Calculated properties

β-Ga2O3 [C2/m], C on O's site next to interstitial H, on the O site with 3 Ga neighbours at a mean 1.91 Å, net spin 1 μB at charge 0 and 0 μB at charge -1 by HISS (remark: one charge is never the lowest (negative U); such values missed their lab check) -> vertical transition energy for radiative electron capture, initial charge state 0 0.98 eV, vertical photoionization energy for electron emission from charge state -1 3.51 eV
c-In2O3, hydrogen–oxygen defect pair (H_i–O_i), net spin 1 μB at charge +2 and 0 μB at charge +1, in a metastable form at charge +1 by DD-r2SCAN (remark: the pair isn't bound at some charges; such values missed their lab check) -> vertical transition energy for radiative electron capture, initial charge state +2 0.82 eV